mBJ predicts that Zr2Pb3O7 (#139) (under an applied pressure of 12 GPa) has a conduction-band effective mass of 0.48 m0.